Computed values

Compound & Symmetry & System & Theory & Result \\
\hline
Ge2SeTe & R3m & - & r2SCAN & cell parameter a 4.059 angstrom; unit-cell edge length c 21.61 angstrom \\
BeTe & F-43m & Br substituting for Te, 1 in 27 & r2SCAN & cell parameter a 5.652 angstrom; average nearest-neighbor distance at the 4-coordinate dopant site 2.561 angstrom; per-atom volume change ΔV/V$_0$ -0.352 % \\